Simulation summary

According to r²SCAN with HSE06 band edges, crystalline Cu₃Ni in contact with a-Al₂O₃, interfacial oxygen 4.5 nm⁻² (remark: a learned potential made the glass; doubtful) has a p-type Schottky barrier of 2.128 eV.
At the r²SCAN with HSE06 band edges level, Pd₃Hf in contact with a-HfO₂ (remark: a learned potential made the glass; doubtful) shows a p-type Schottky barrier of 3.725 eV.
According to r²SCAN with HSE06 band edges, crystalline Lu3Mg on amorphous HfSiO4 (remark: a learned potential made the glass; doubtful) has a p-type Schottky barrier of 5.051 eV.
At the r²SCAN with HSE06 band edges level, Ti₃Pt in contact with a-ZrO₂ (remark: a learned potential made the glass; doubtful) shows a p-type Schottky barrier of 4.104 eV.
At the r²SCAN with HSE06 band edges level, crystalline V3ZrC4 on amorphous ZrO2 (remark: a learned potential made the glass; doubtful) shows a p-type Schottky barrier of 3.643 eV.
At the r²SCAN with HSE06 band edges level, Mn₃Ir in contact with a-Al₂O₃ (remark: a learned potential made the glass; doubtful) shows a p-type Schottky barrier of 3.717 eV.
At the r²SCAN with HSE06 band edges level, crystalline Mo₃Zr in contact with a-HfO₂, interfacial oxygen 7 nm⁻² (remark: a learned potential made the glass; doubtful) shows a p-type Schottky barrier of 3.832 eV.
At the r²SCAN with HSE06 band edges level, crystalline Mo₃Ta in contact with a-HfSiO₄, interfacial oxygen 2 nm⁻² (remark: a learned potential made the glass; doubtful) shows a p-type Schottky barrier of 4.277 eV.